Q: What does HISS + one-dimensional multiphonon theory with HSE06 coupling give for Tc substituting for Ti in rutile titanium(IV) oxide (total spin moment of 3 μB in the 0 charge state and 2 μB in the -1 charge state) (remark: a lower electronic state was found; depends on the cell's size; such values missed their lab check badly, and real capture can be far faster)?
A: The electron capture cross-section σ_n at 300 K via direct multiphonon emission, defect charge q = 0 before capture is 6.1e-15 cm².